VTiO4 (Cmmm, No. 65) was studied in LDA, where its calculated band gap equals 0.00 eV.

Zn2SSe (P3m1) was studied in WC, where its mean electron effective mass equals 0.12 m_e.